Computed values

[PBEsol on rescaled r2SCAN geometries] Cu (space group Fm-3m), H-S pair (interstitial H and S on Cu's site), 108-site supercell (remark: not checked against measurements; only an order of magnitude, with no vibrational entropy): log10 of the equilibrium pairing constant (the pairs' concentration over the product of the lone atoms', all per host atom, in dilute solution at 100 °C) = 1.0, log10 of the equilibrium pairing constant (the pairs' concentration over the product of the lone atoms', all per host atom, in dilute solution at 400 °C) = 1.0